We ran r²SCAN on the (001) facet of Ba2Ir3O10 in C2/m (outermost layer IrO2, subsurface 2 O and, on the other side, outermost layer Ba, subsurface BaO2) and found that its average surface formation energy is 0.83 J m-2 and its tensile surface stress averaged over both faces and all in-plane directions is 0.3 N/m.

We ran r²SCAN on the (210) facet of CaPt2O4 in P4_2/mmc (outermost layer Ca, subsurface 2 O (out of PtO4), CaPt (out of CaPt2), PtO2 (out of PtO4) and Ca and, on the other side, outermost layer 2 O (out of PtO4), subsurface Pt (out of CaPt2), PtO2 (out of PtO4) and PtO4) and found that its average surface formation energy is 0.99 J m-2 and its tensile surface stress averaged over both faces and all in-plane directions is 0.1 N/m.

When the (110) facet of Ni19Ge12 in C2 (outermost layer NiGe2, subsurface Ni6Ge2 and, on the other side, outermost layer Ni6Ge2, subsurface 2 Ge) is calculated with r²SCAN, the average surface formation energy is 1.50 J m-2 and the tensile surface stress averaged over both faces and all in-plane directions is 2.7 N/m.

We ran r²SCAN on the (100) surface of Ta2Ge in Pnma (ending in Ta over Ta and, on the other side, ending in Ta over 2 Ge) and found that its average surface formation energy is 2.75 J m-2 and its tensile surface stress averaged over both faces and all in-plane directions is 2.1 N/m.

When the (001) facet of omega-phase FeCu2Al7 (outermost layer 4 Cu, subsurface 4 Al and, on the other side, outermost layer 4 Al, subsurface Al) is calculated with r²SCAN, the average surface formation energy is 1.65 J m-2 and the tensile surface stress averaged over both faces and all in-plane directions is 0.4 N/m.

When the (10-11) facet of L11 PtCu in R-3m (outermost layer Pt, subsurface Cu and, on the other side, outermost layer Cu, subsurface Pt) is calculated with r²SCAN, the average surface formation energy is 2.08 J m-2 and the tensile surface stress averaged over both faces and all in-plane directions is 1.4 N/m.

We ran r²SCAN on the (210) surface of Sc2FeRh5B2 in P4/mbm (ending in Rh2B2 over Rh and, on the other side, ending in Sc over Sc and FeRh3) and found that its average surface formation energy is 2.38 J m-2 and its tensile surface stress averaged over both faces and all in-plane directions is 1.9 N/m.

When the (011) facet of ordered Sr1.5Ca1.5Au2 in Amm2 (outermost layer half a plane of Ca, subsurface Au and Sr) is calculated with r²SCAN, the average surface formation energy is 0.59 J m-2 and the tensile surface stress averaged over both faces and all in-plane directions is 0.6 N/m.

When the (100) facet of Sr3InO in Pm-3m (outermost layer Sr2O, subsurface SrIn and, on the other side, outermost layer SrIn, subsurface Sr2O) is calculated with r²SCAN+rVV10, the average surface formation energy is 0.73 J m-2 and the tensile surface stress averaged over both faces and all in-plane directions is 0.9 N/m.

When the (100) surface of Ga8SbAs7 in F-43m (ending in half a plane of Ga over 4 As and, on the other side, ending in half a plane of Ga over SbAs3) is calculated with r²SCAN, the average surface formation energy is 1.00 J m-2 and the tensile surface stress averaged over both faces and all in-plane directions is 0.4 N/m.

We ran r²SCAN on the (11-20) surface of Hf2Co12P7 in P-6 (ending in Hf (out of Hf2P) over CoP and P and, on the other side, ending in Co over HfP (out of Hf2P), Co, CoP and CoP) and found that its average surface formation energy is 2.35 J m-2 and its tensile surface stress averaged over both faces and all in-plane directions is 0.3 N/m.

We ran r²SCAN on the (113) facet of Mo3Cr2MnB4 in Amm2 (outermost layer half a plane of Cr, subsurface MoB2 and, on the other side, outermost layer half a plane of Cr, subsurface MoB) and found that its average surface formation energy is 2.87 J m-2 and its tensile surface stress averaged over both faces and all in-plane directions is 2.2 N/m.

We ran r²SCAN on the (11-20) facet of CaAgP in P-62m (outermost layer half a plane of Ag, subsurface 2 Ag and, on the other side, outermost layer half a plane of Ag, subsurface 2 Ca) and found that its average surface formation energy is 1.12 J m-2 and its tensile surface stress averaged over both faces and all in-plane directions is 0.8 N/m.

When the (201) surface of Fe5O7 in C2/m (ending in O over FeO and, on the other side, ending in FeO over Fe) is calculated with r²SCAN, the average surface formation energy is 1.44 J m-2 and the tensile surface stress averaged over both faces and all in-plane directions is -2.0 N/m.

We ran r²SCAN on the (101) facet of tantalum phosphide in I4_1md (outermost layer half a plane of P, subsurface Ta and, on the other side, outermost layer half a plane of P, subsurface P and Ta) and found that its average surface formation energy is 2.61 J m-2 and its tensile surface stress averaged over both faces and all in-plane directions is 2.1 N/m.

When the (001) facet of Ga2TeS2 in I4_1md (outermost layer half a plane of Ga, subsurface Te and, on the other side, outermost layer half a plane of Ga, subsurface 2 S) is calculated with r²SCAN+rVV10, the average surface formation energy is 0.90 J m-2 and the tensile surface stress averaged over both faces and all in-plane directions is -0.2 N/m.

When the (110) facet of TiRu3O8 in Immm (outermost layer O, subsurface RuO2 and, on the other side, outermost layer Ti, subsurface O) is calculated with r²SCAN, the average surface formation energy is 2.03 J m-2 and the tensile surface stress averaged over both faces and all in-plane directions is -0.5 N/m.

We ran r²SCAN on the (100) facet of NiSi64 in P-43m (outermost layer NiSi8, subsurface 8 Si and, on the other side, outermost layer 8 Si, subsurface 8 Si, 8 Si, 8 Si, 8 Si, 8 Si and 8 Si) and found that its average surface formation energy is 1.82 J m-2 and its tensile surface stress averaged over both faces and all in-plane directions is 0.7 N/m.

When the (0001) facet of Ca2Ni7 in R-3m (outermost layer Ni, subsurface Ca and, on the other side, outermost layer Ca, subsurface 3 Ni) is calculated with r²SCAN, the average surface formation energy is 1.27 J m-2 and the tensile surface stress averaged over both faces and all in-plane directions is 2.5 N/m.

We ran r²SCAN on the (10-11) facet of Y3MgZn4 in R-3m (outermost layer Zn, subsurface Mg and, on the other side, outermost layer Y, subsurface Zn, Y, Zn and Y) and found that its average surface formation energy is 1.31 J m-2 and its tensile surface stress averaged over both faces and all in-plane directions is 0.8 N/m.

We ran r²SCAN on the (010) facet of ordered Ba0.25Sr0.75ZrO3 in Pm (outermost layer BaSrO2, subsurface O and, on the other side, outermost layer O, subsurface O and 2 Zr) and found that its average surface formation energy is 1.16 J m-2, its occupied surface-state level above the bulk VBM is 0.77 eV and its tensile surface stress averaged over both faces and all in-plane directions is 1.5 N/m.

We ran r²SCAN on the (110) surface of AlCr2Se4 in Fd-3m (ending in Se over Cr and, on the other side, ending in AlCrSe2 over Se) and found that its average surface formation energy is 0.64 J m-2 and its tensile surface stress averaged over both faces and all in-plane directions is 0.4 N/m.

We ran r²SCAN on the (011) facet of CaYRh2Ga in Imm2 (outermost layer Rh, subsurface Ca and, on the other side, outermost layer Ga, subsurface Rh) and found that its average surface formation energy is 1.29 J m-2 and its tensile surface stress averaged over both faces and all in-plane directions is 0.8 N/m.

When the (111) facet of La3Si6N11 in P4bm (outermost layer 2 N, subsurface 2 Si and, on the other side, outermost layer La, subsurface 2 N) is calculated with r²SCAN, the average surface formation energy is 1.81 J m-2, the occupied surface-state level above the bulk VBM is 0.18 eV, the unoccupied surface-state depth (Ec − Ess) is 1.12 eV and the tensile surface stress averaged over both faces and all in-plane directions is 0.0 N/m.

We ran r²SCAN+rVV10 on the (210) surface of Mg3ZnTe4 in P-43m (ending in Te over 2 Mg and, on the other side, ending in Te over MgZn) and found that its average surface formation energy is 0.61 J m-2, its occupied surface-state level above the bulk VBM is 0.24 eV and its tensile surface stress averaged over both faces and all in-plane directions is 0.5 N/m.

We ran r²SCAN on the (100) surface of FeGa3 in P42/mnm (ending in 2 Ga over FeGa2 and, on the other side, ending in FeGa2 over FeGa2) and found that its average surface formation energy is 1.64 J m-2 and its tensile surface stress averaged over both faces and all in-plane directions is 1.7 N/m.

When the (110) facet of Nb4Fe2N in Fd-3m (outermost layer half a plane of Fe, subsurface 2 Nb and, on the other side, outermost layer half a plane of Fe, subsurface Nb3Fe2N) is calculated with r²SCAN, the average surface formation energy is 2.69 J m-2 and the tensile surface stress averaged over both faces and all in-plane directions is 2.6 N/m.

When the (01-12) facet of LiFe6Ge4 in R-3m (outermost layer Li, subsurface Fe and, on the other side, outermost layer Fe, subsurface Ge) is calculated with r²SCAN, the average surface formation energy is 1.36 J m-2 and the tensile surface stress averaged over both faces and all in-plane directions is 1.6 N/m.

When the (210) facet of Mg2TiIr5B2 in P4/mbm (outermost layer Mg, subsurface TiIr3 and, on the other side, outermost layer Mg, subsurface Ir2B2) is calculated with r²SCAN, the average surface formation energy is 2.42 J m-2 and the tensile surface stress averaged over both faces and all in-plane directions is 1.4 N/m.

We ran r²SCAN on the (001) facet of Ti4NiC2 in Cmcm (outermost layer Ti, subsurface C and, on the other side, outermost layer TiNi, subsurface Ti) and found that its average surface formation energy is 2.44 J m-2 and its tensile surface stress averaged over both faces and all in-plane directions is 2.3 N/m.

When the (10-11) facet of R-phase Mg23Al30 (outermost layer Mg, subsurface Al and, on the other side, outermost layer Al, subsurface Mg) is calculated with r²SCAN, the average surface formation energy is 0.74 J m-2 and the tensile surface stress averaged over both faces and all in-plane directions is 1.0 N/m.

When the (001) facet of ordered CuAlTe1.5S0.5 in C2 (outermost layer Te, subsurface Al and, on the other side, outermost layer Cu, subsurface Te) is calculated with r²SCAN+rVV10, the average surface formation energy is 0.57 J m-2, the unoccupied surface-state depth (Ec − Ess) is 0.18 eV and the tensile surface stress averaged over both faces and all in-plane directions is 0.2 N/m.